Simulation summary

Within r2SCAN+rVV10 with HSE06 band edges, O on N's site in C4H6N8S2 (space group P21/c) (site 4e at 0.07 0.72 0.49) is found to have a zero phonon line (hole capture at charge -1) of 2.94 eV, a relaxation energy (hole capture at charge -1) of 0.96 eV, a mean phonon energy (hole capture at charge -1) of 59 meV, a classical barrier to nonradiative capture (hole capture at charge -1) of 1.03 eV, an emission peak if radiative (hole capture at charge -1) of 1.98 eV and an emission width at 300 K (hole capture at charge -1) of 0.62 eV.
Within r²SCAN, the (110) face of titanium arsenide Ti3As (space group P42/n) (terminated by Ti over Ti, TiAs, As, Ti and 2 Ti) is found to have a surface energy of 1.67 J/m2.
The (011) face of Ba2Pt2Ag intermetallic (space group Immm) (terminated by a half layer of Ag over Pt) was studied in r²SCAN, where its work function equals 2.92 eV.
Within HSE06, the (001) face of Mg5SeS4 (space group I4/mmm) (terminated by MgSe over MgS, from the bulk band edges) is found to have an ionization energy of 6.14 eV.
Within HSE06, a random alloy of MgAl1.5Rh0.5O4 (space group Fd-3m) is found to have a computed band gap of 4.16 eV.
Within r2SCAN with HSE06 band edges, Al on Sb's site in Sb2O3 (space group Pccn) (remark: further charges may be stable) is found to have a transition level above valence band (0/-2) of 2.68 eV and a transition level below conduction band (0/-2) of 0.52 eV.
The (101) face of Pt2CuZn intermetallic (space group I4/mmm) (terminated by a half layer of Pt over Zn and, on the other side, terminated by a half layer of Pt over Cu) was studied in r²SCAN, where its mean surface energy equals 2.03 J/m² and its mean tensile surface stress averaged over directions equals 1.8 N/m.
An O_P center in calcium indium phosphide Ca3InP3 (space group Pnma) (site 4c at 0.1 0.25 0.89, in the growth that favours it most) was studied in r2SCAN with HSE06 band edges (remark: further charges may be stable), where its formation energy with Fermi level in mid gap equals 1.55 eV.
Within r2SCAN+rVV10 with HSE06 band edges, Mg on Cu's site in CuInTe2 (space group I-42d) (in the growth that favours it most) (remark: further charges may be stable) is found to have a formation energy with Fermi level in mid gap of 0.46 eV.
Within r2SCAN with HSE06 band edges, C on N's site in Ho2Si4CN6 (space group P21/c) (site 4e at 0.46 0.71 0.99) is found to have a zero phonon line (electron capture at charge 0) of 2.80 eV, a relaxation energy (electron capture at charge 0) of 0.79 eV, a mean phonon energy (electron capture at charge 0) of 68 meV, a classical barrier to nonradiative capture (electron capture at charge 0) of 1.29 eV, an emission peak if radiative (electron capture at charge 0) of 2.01 eV and an emission width at 300 K (electron capture at charge 0) of 0.59 eV.
The (001) surface of Ca2ZnAl3 (space group Cm) (ending in Ca over Zn) was studied in r²SCAN, where its work function equals 2.63 eV.
Within r²SCAN, the (10-11) face of erbium rhodium silicide Er2Rh3Si (space group R-3m) (terminated by a half layer of Rh over Er) is found to have a surface energy of 1.77 J/m2.
The (110) face of americium antimonide AmSb (space group Fm-3m) (terminated by AmSb over AmSb) was studied in r2SCAN+rVV10, where its surface energy equals 1.05 J/m2.
The (201) face of strontium scandium aluminum oxide Sr6Sc2Al4O15 (space group C2) (terminated by O (out of SrAlO) over SrO, SrAl (out of SrAlO) and O, from the bulk band edges) was studied in HSE06, where its ionization energy equals 7.07 eV.
Within r2SCAN with HSE06 band edges, a Si_Al center in silver gallium aluminum oxide Ag2GaAlO4 (space group P-3m1) (in equilibrium with the phases into which the crystal would decompose) is found to have a formation energy with Fermi level in mid gap of 1.31 eV.
C_O-C_O in quartz (SiO2) (space group P3221) was studied in HSE06, where its net spin moment (charge 0) equals 0 μB and its net spin moment (charge -1) equals 1 μB.
C on Al's site next to Mg on Al's site in alpha-Al2O3 (space group R-3c) was studied in PBE0, where its binding energy (positive if they attract) (C_Al(+2) + Mg_Al(+1) → C_Al–Mg_Al(+3)) equals 0.87 eV, its binding energy (positive if they attract) (C_Al(+2) + Mg_Al(0) → C_Al–Mg_Al(+2)) equals 1.08 eV, its binding energy (positive if they attract) (C_Al(+1) + Mg_Al(0) → C_Al–Mg_Al(+1)) equals 1.12 eV, its binding energy (positive if they attract) (C_Al(+1) + Mg_Al(-1) → C_Al–Mg_Al(0)) equals 0.82 eV, its binding energy (positive if they attract) (C_Al(0) + Mg_Al(-1) → C_Al–Mg_Al(-1)) equals 0.36 eV and its binding energy (positive if they attract) (C_Al(-1) + Mg_Al(-1) → C_Al–Mg_Al(-2)) equals -0.06 eV.
Within r²SCAN, the (100) surface of Ba2InSn (space group P21/m) (ending in In over Ba) is found to have an outer atoms move out from slab middle (In) of -0.30 Å.
Within r²SCAN, the (010) face of fergusonite HoNbO4 (terminated by 2 O over Ho) is found to have an outer atoms move out from slab middle (O) of -0.03 Å.
Within r²SCAN, the (100) surface of Ca4AuSn3 (space group P4/mmm) (ending in half a plane of Ca over AuSn3) is found to have an outer atoms move out from slab middle (Ca) of -0.18 Å.
C on O's site in Te2O3F2 (space group P-1) (site 2i at 0.01 0.87 0.7) was studied in DD-RSH-CAM (remark: further charges may be stable), where its transition level above valence band (+1/-2) equals 3.63 eV and its transition level below conduction band (+1/-2) equals 2.20 eV.
A Rb_i center in Rb2(OH)Br (space group P21/m) was studied in r2SCAN+rVV10 with HSE06 band edges, where its transition level above valence band (+1/0) equals 4.87 eV and its transition level below conduction band (+1/0) equals 0.18 eV.
Within r²SCAN, a randomly substituted solid solution of Sc0.5Hf0.5B2 (space group P6/mmm) is found to have a mixing energy of -14.1 meV/atom, an interaction parameter of -0.169 eV per shared site, a density of 7.42 g/cm³ and a volume above Vegard's law of -0.2 %.
A C_P center in AgIn2PSe2 (space group I-4m2) was studied in r2SCAN+rVV10 with HSE06 band edges, where its transition level above valence band (0/-1) equals 0.06 eV and its transition level below conduction band (0/-1) equals 0.79 eV.